Computed values

Q: What does PBEsol+DMFT give for LiRh2Al [Fm-3m, No. 225]?
A: The maximum PM-phase persistent d-shell moment is 0.059 μ_B, the maximum instantaneous local moment of a d shell is 1.110 μ_B and the m*/m_band is 1.122.

Task: estimate the r²SCAN result for Mg3CdZn4S8 [P3m1, No. 156].
Answer: lowest optical-branch frequency at the BZ center (negative for an imaginary mode) 29.07 cm-1, mean κ_lat (T = 300 K) 9.264 W m⁻¹ K⁻¹, lattice thermal conductivity perpendicular to the c axis at 300 K 11.39 W m⁻¹ K⁻¹, c-axis phonon thermal conductivity κ_ph at T = 300 K 5.022 W m⁻¹ K⁻¹ and orientation-averaged phonon thermal conductivity at 300 K for isotopically pure material 9.673 W m⁻¹ K⁻¹